With r2SCAN, we obtain for interstitial O in wurtzite AlN (P63mc) (net spin 1 μB at charge +1 and 0 μB at charge 0) (remark: the same atoms are lower as another defect; other motions may carry the capture; from an extrapolated curve; such barriers missed their lab check, and real ones can be far lower) a Marcus capture barrier (electron capture at charge +1) of 2.01 eV.
Calculations on B on Si's site next to interstitial Mn in diamond cubic Si (Fd-3m) (net spin 5 μB at charge +1 and 4 μB at charge 0) with HISS (remark: such barriers missed their lab check, and real ones can be far lower) yield a Marcus capture barrier (electron capture at charge +1) of 0.19 eV, a classical capture barrier from the configuration-coordinate curves (hole capture at charge 0) of 2.11 eV and a Marcus capture barrier (hole capture at charge 0) of 2.45 eV.
Calculations on a vacancy of O in θ-Al2O3 (C2/m) (on the O site with 3 Al neighbours at a mean 1.83 Å, net spin 0 μB at charge +2 and 1 μB at charge +1) with HSE06 (remark: one charge is never the lowest (negative U); one vibration describes it poorly; such barriers missed their lab check, and real ones can be far lower) yield a Marcus capture barrier (electron capture at charge +2) of 0.04 eV, a classical capture barrier from the configuration-coordinate curves (hole capture at charge +1) of 0.32 eV and a Marcus capture barrier (hole capture at charge +1) of 0.17 eV.
Calculations on La on Zr's site in HfZrO4 (Pc) (net spin 1 μB at charge 0 and 0 μB at charge -1) with HSE06 (remark: the same atoms are lower as another defect; from an extrapolated curve; such barriers missed their lab check, and real ones can be far lower) yield a Marcus capture barrier (electron capture at charge 0) of 2.37 eV.
Calculations on a H interstitial paired with the O self-interstitial in monoclinic hafnia (P2₁/c) (total spin moment of 1 μB in the -2 charge state and 0 μB in the -3 charge state, with a metastable structure in the -2 charge state) with DD-r2SCAN (remark: one charge is never the lowest (negative U); the pair isn't bound at some charges; the host also self-traps holes; such barriers missed their lab check, and real ones can be far lower) yield a Marcus capture barrier (hole capture at charge -3) of 0.28 eV.
With HSE06, we obtain for a Sc-for-Si substitution paired with a H interstitial in 4H-silicon carbide (Si k-site, spin moment 1 μB at q = -1, 0 μB at q = -2, not the ground-state structure at q = -1 but a metastable one) (remark: one charge is never the lowest (negative U); other motions may carry the capture; such barriers missed their lab check, and real ones can be far lower) a Marcus capture barrier (hole capture at charge -2) of 0.26 eV.